First-principles data

The (112) surface of WSi2 in I4/mmm (outer planes as cut: W/Si/Si/W at depths of 0.0/0.7/1.3/2.0 Å, axes: 3.2 × 3.2 × 7.9 Å) was studied in r²SCAN+rVV10//rev-vdW-DF2 (remark: not checked against measurements), where its work function equals 3.90 eV. Experimentally, WSi2 (I4/mmm) has a work function of 4.7 eV (300 K).
Within transition-state theory on r²SCAN+rVV10, bis(ethylcyclopentadienyl)ruthenium adsorbed on a full inhibitor layer of butanethiol (bound by BuSH + OH* → C4H9S* + H2O; 5.2 per nm²) on amorphous InGaZnO4 with 6.9 OH per nm² (1.16 nm² cell, gas at 10 Pa) (remark: not checked against measurements; one patch of a glass that a learned potential made; the slab has a lower form; with estimated vibrations) is found to have a log10 of the equilibrium fractional coverage by the intact molecule, ignoring reactions (250 °C) of -8.5.